First-principles data

Compound, Functional, Minimum W-W bond length between adsorbate and surface [Å], Smallest bond length between C of the adsorbate and W of the surface [Å], Smallest bond length between H of the adsorbate and W of the surface [Å], Smallest bond length between N of the adsorbate and W of the surface [Å], max. C-H bond length (adsorbate) [Å], W–N bond length in the adsorbate [Å]
W(CH3NCH2) adsorbed on W(110), rev-vdW-DF2, 2.45, 2.40, 2.15, 2.17, 1.14, 2.11